Simulation summary

* aqueous cleavage of the Si-Si bond of SiH2-SiH2 in the ring SiH2(SiH2)4 (a cluster model of amorphous silicon) by HF, 3 further explicit waters, etchant at 1 mol/L, direct path with no adduct: ωB97M-V/SMD//B3LYP-D4 (remark: this method missed its lab check) Gibbs free energy barrier at 25 °C (largest rise from the reactants or any preceding minimum) 103.5 kJ mol⁻¹, log10 of the Eyring rate constant per bond (s⁻¹) at 25 °C and 1 M etchant -5.3, log_10 of the per-bond second-order Eyring rate constant (M⁻¹ s⁻¹) at 25 °C in the dilute limit -5.3
* germanium (100) surface (2×1) whose dimers each carry one hydrogen atom and one OH group, with all the groups on the same side of the row, Xe atom (no bond to the surface) of reacted XeF2 (split into Xe (with no bond to the surface) and 2 × F (on Ge)), coverage 0.78 per nm²: PBEsol ΔSCF on r2SCAN+rVV10 geometries (remark: not checked against measurements; other products may be lower) XPS chemical shift of Xe 3d5/2 vs. Xe bonded to 2 F in XeF₂(g) -4.44 eV
* Ga₂O₃ (amorphous), Ga atom (bonded to 5 O at 1.90 to 1.93 Å), defect-free, quenched sample 7: LAK on r2SCAN geometries (remark: such values missed their lab check; a learned potential made the glass) ⁷¹Ga C_Q -15.6 MHz
* polar o-ZrO₂ with 6.25% of the cations replaced by La and 1.56% of the O sites left vacant as compensation, (111) film at +1% biaxial strain, one quasi-random Zr30La2O63 cell, lowest unconstrained path found for polarization reversal in 32 formula units: r2SCAN+rVV10 (remark: not checked against measurements) energy barrier for polarization reversal 38.7 meV per formula unit
* m-zirconium dioxide, N-for-O substitution (NO), on the O site with 3 Zr neighbours at a mean 2.09 Å, net spin 0 μB at charge +1 and 1 μB at charge 0: HISS (remark: one charge is never the lowest (negative U); a lower electronic state was found; one vibration describes it poorly; the carrier changes its orbital on the way; the host also self-traps holes; such barriers missed their lab check, and real ones can be far lower) classical activation energy for hole capture at charge 0, from the CC diagram 0.05 eV
* 2H-aluminum nitride, interstitial Co atom (Coᵢ), charge -1, no free-carrier scattering, 1e20 defects/cm³, averaged over directions: HSE06 (partly with r2SCAN force constants) + T-matrix and Boltzmann transport (remark: the same calculation in r2SCAN missed its lab check on dopants that give free carriers; the defect's scattering is probably a little low; from a small supercell, whose images affect the defect strongly) phonon thermal conductivity at 300 K with mean free paths limited to 20 nm by boundary scattering 26.5 W/m-K, phonon thermal conductivity at 300 K with mean free paths limited to 100 nm by boundary scattering 51.4 W/m-K, phonon thermal conductivity at 300 K with mean free paths limited to 1000 nm by boundary scattering 83.4 W/m-K
* interstitial H near the interface of amorphous Al2O3 on amorphous Si3N4, 1.1 Å into the amorphous Si3N4 from interface 2, bonded to 1 O at charge +1, bonded to 1 Al + 1 Si at charge -1: HISS (remark: one site in one model; its depth differs with its charge; the same calculation in HSE06 missed its lab check) trap energy E_T − E_V for the +1/-1 transition, with respect to the a-Si₃N₄ valence band 2.27 eV
* near-interface V_N, SiO₂ on the polar faces of Al₀.₂₅Ga₀.₇₅N, 0.7 Å into the Al0.25Ga0.75N from interface 2, the N face, (000-1), of Al0.25Ga0.75N against SiO2, at a site bonded to 1 Al + 2 Ga + 1 Si: r2SCAN (remark: one site in one model; shallow levels aren't counted; the defect moves or rebonds away from this site; includes a wider rearrangement of the stack) preferred charge state in the p-type limit (Fermi level at the Al₀.₂₅Ga₀.₇₅N VBM) 3 e, stable charge state for the Fermi level at the Al₀.₂₅Ga₀.₇₅N conduction band minimum 1 e